| Compound | Symmetry | Theory | Average Bader volume of Rb [Å³] | Average Bader volume of Ca [Å³] | Average Bader volume of C [Å³] | Average Bader volume of O [Å³] | Average Bader volume of N [Å³] | Average Bader volume of H [Å³] |
|---|---|---|---|---|---|---|---|---|
| C12H16CaN12O16Rb2 | C2/m | r2SCAN+rVV10 | 25.9 | 12.2 | 3.9 | 17.6 | 13.0 | 2.0 |